Calculated properties

## Pb2SO4F2 (C2/c), (001) surface, 16.4 Å film
DFT-r2SCAN results
electron affinity: 1.7 eV